Computed values

Formula; Space group; Method; Lowest optical phonon at the zone centre (negative if imaginary) [cm⁻¹]
CoNiGeSi; P4mm; PET-OMat-S (machine-learned potential); 142.5